DFT results

Q: What does DFT-r2SCAN give for an O atom (bonded to 1 In and 2 Ga; 3.05 Å from the defect) at interstitial H (charge -1; as H on metal; nearest metals Ga at 1.6 Å, In at 2.3 Å, Zn at 2.7 Å, Ga at 3.0 Å and Ga at 3.0 Å) in InGaZnO4 (amorphous, low density, 4.75 g/cm³) (remark: not checked against measurements; a learned potential made the glass; usually not the lowest form at this charge; includes a lasting rearrangement of the glass; without the cell's charged background, about 0.2 eV higher per unit of positive charge; with the core hole its sign may differ)?
A: The O 1s binding energy shift in the initial-state approximation, relative to the O mean in the pristine film is -0.17 eV and the ΔE_B(O 1s, initial state) with respect to the same site in the defect-free cell is -0.04 eV.